Calculated properties

bare w-ZnO(10-10), Ge atom (in GeH3; bonded to 3 H, and to O of the surface) of reacted GeH4 (split into GeH3 (on O) and H (on Zn)), adsorbed at an areal density of 0.75/nm² by PBEsol ΔSCF on r²SCAN+rVV10 geometries (remark: not checked against measurements; a 3p hole stands in for the 3d one; other products may be lower) => Ge 3d5/2 CLS relative to Ge coordinated to 4 H in an isolated GeH4 molecule -0.46 eV